Compound	Space group	Case	Method	Remark	Mean outward NN displacement Δr around the defect [angstrom]	Maximum host-atom displacement [angstrom]
CaPd3Bi	Imma	neutral palladium antisite on the bismuth site (Pd_Bi), 30-atom host supercell	r²SCAN	-	-0.019	0.241
La4CuZn	P4/mmm	neutral lanthanum antisite on the zinc site (La_Zn), 24-atom host supercell	r²SCAN	-	0.271	0.271
Ba2TiMoO6	Fm-3m	neutral Mo vacancy, 40-atom cell	r²SCAN	-	0.197	0.204
TiMnFe2Ir2Al2	P-4m2	neutral iridium antisite on the iron site (Ir_Fe), 32-atom host supercell	r²SCAN	doubtful	0.020	0.057
TaV2W3	P4/mmm	neutral vanadium vacancy (Vac_V), 24-atom host supercell	r²SCAN	-	-0.043	0.052
KLiZnTe2	I-4m2	neutral potassium vacancy (V_K), 25-atom host supercell	r²SCAN	-	0.022	0.147
BaZrSiO5	C2/c	neutral oxygen vacancy (V_O) (site 2 of 3), 32-atom host supercell	HSE	-	-0.096	0.175
Li2CdGe	Fm-3m	neutral germanium vacancy (V_Ge), 32-atom host supercell	r²SCAN	-	0.004	0.082
Pd2Ni12Ge7	P-6	neutral germanium vacancy (V_Ge) (site 1 of 3), 42-atom host supercell	r²SCAN	-	-0.057	0.254
BaLaNO	Pmc21	neutral nitrogen vacancy (V_N), 32-atom host supercell	r²SCAN	-	0.181	0.367
Sr2CaPd3Sb4	P-4m2	neutral antimony vacancy (V_Sb) (site 1 of 3), 30-atom host supercell	r²SCAN	-	0.098	0.188
Al5As2Sb3	R3m	neutral aluminum vacancy (V_Al) (site 5 of 5), 40-atom host supercell	r²SCAN	-	-0.172	0.243
Ti2TaW2N5	P3m1	neutral Ta-on-W antisite (site 2 of 2), 40-atom cell	r²SCAN	-	0.014	0.017
Ba2Pt3PdGa4	C222	neutral gallium vacancy (V_Ga) (site 2 of 3), 30-atom host supercell	r²SCAN	-	0.154	0.155
HfTa4VC4	R-3m	neutral vanadium vacancy (Vac_V), 40-atom host supercell	r²SCAN	-	0.063	0.077
cesium carbonate	P21/c	neutral carbon vacancy (V_C), 24-atom host supercell	GGA-PBEsol	-	-0.470	1.702